## BNbO4 (Cmmm)
DFT-PBE results
electron effective mass m*: 0.76 m₀

## HfZr2SiO8 (P-4m2)
DFT-PBE results
electron effective mass m*: 0.41 m₀

## beta-quartz silicon(IV) oxide
DFT-PBE results
electron effective mass m*: 0.52 m₀
experiment: SiO2 (amorphous): electron mass = 0.5 m_e (film, tunnelling effective mass, thermally grown thin oxide, Fowler-Nordheim tunnelling)

## SnZnO2 (tin zinc oxide) (P21/m)
DFT (LDA) results
electron effective mass m*: 0.39 m₀

## LaNbO4 (lanthanum orthoniobate) (P-4m2), in the YNbO4 lattice
DFT-PBE results
electron effective mass m*: 0.81 m₀

## MoW3S8 (Imm2), -2% biaxial strain in the (010) plane
GFN1-xTB (tight binding) results
remark: doubtful
electron effective mass m*: 1.10 m₀

## Mg3ZnO4 (magnesium zinc oxide) (Cmmm), under uniaxial strain of -1.6% in the [010] direction
DFT-PBE results
electron effective mass m*: 0.30 m₀

## WMo3S4Se4 (P3m1), (0001) plane strained biaxially by +1%
r²SCAN+rVV10 results
electron effective mass m*: 0.57 m₀